Compound; Space group; System; Method; Remark; Result
Y3PtAu2In3; P31m; neutral H interstitial, 27-atom cell; HISS; -; density of states within about 0.4 eV of the Fermi level 0.340 states/eV per atom
Cu2LaGeSi; I4mm, #107; neutral Si monovacancy (VSi), 25-atom supercell; r²SCAN+SOC; -; density of states within about 0.4 eV of the Fermi level 0.322 states/eV per atom
Ir3Cu4Al3; P-1; -; DFT (r2SCAN); -; density of states within about 0.4 eV of the Fermi level 0.433 states/eV per atom
Mo5Ge3C; P6_3/mcm, #193; -; hybrid DFT (HSE06); -; density of states within about 0.4 eV of the Fermi level 0.506 states/eV per atom
CuNi4Y2As3; P-4m2, #115; neutral Ni on the As site (NiAs) (5-fold site), 30-atom supercell; HISS; doubtful: the average over energy may be far from the value at the Fermi level itself, and can even change the other way; density of states within about 0.4 eV of the Fermi level 0.340 states/eV per atom
Ag6SrBa2; P6/mmm, #191; Pb dopant on an Ag site (PbAg), with 8.33% lead; DFT (r2SCAN); -; density of states within about 0.4 eV of the Fermi level 0.461 states/eV per atom
CaRh2GaSi; P4/nmm; -; DFT (PBEsol); doubtful: it relaxed to a cell whose proportions differ from the given one's by over 8%; density of states within about 0.4 eV of the Fermi level 0.383 states/eV per atom
ScYAsSe; R3m, #160; -; HISS; -; density of states within about 0.4 eV of the Fermi level 0.406 states/eV per atom
ZnZr2N; R-3m, #166; Ti dopant on a Zr site (TiZr), 1 out of 14; DFT (PBEsol); -; density of states within about 0.4 eV of the Fermi level 0.497 states/eV per atom
Pt3In8Ga; Pm-3m; Co substituting for Pt, 1 in 6; r²SCAN+rVV10; -; density of states within about 0.4 eV of the Fermi level 0.378 states/eV per atom
Al8Ni; I4/mmm, #139; Ga dopant on an Al site (GaAl) (next to 11 Al and 1 Ni), 1 out of 24; WC; -; density of states within about 0.4 eV of the Fermi level 0.415 states/eV per atom
AlNiCo2; P4/mmm, #123; -; DFT (LDA); -; "density of states within about 0.4 eV of the Fermi level 1.294 states/eV per atom; spin polarisation near the Fermi level -51.65 %; largest spin moment on one atom 1.193 μB"
Fe2ScSr3O9; P-3m1, #164; La dopant on a Sr site (LaSr) (site 2 of 2), 1 out of 9; hybrid DFT (HSE06); -; "density of states within about 0.4 eV of the Fermi level 0.090 states/eV per atom; spin polarisation near the Fermi level 98.56 %; net spin moment of the cell 22 μB; largest spin moment on one atom 3.472 μB"
W3VSe8; P-6m2; -; TM; -; "density of states within about 0.4 eV of the Fermi level 0.162 states/eV per atom; spin polarisation near the Fermi level -21.24 %; largest spin moment on one atom 0.927 μB"
AuZr2Ge2; P4/mbm, #127; Ti dopant on a Zr site (TiZr), 1 out of 12; DFT (r2SCAN); -; density of states within about 0.4 eV of the Fermi level 0.414 states/eV per atom
GaPd2Mn; P4/mmm, #123; -; BEEF-vdW; -; "density of states within about 0.4 eV of the Fermi level 0.540 states/eV per atom; spin polarisation near the Fermi level -58.93 %; largest spin moment on one atom 3.823 μB"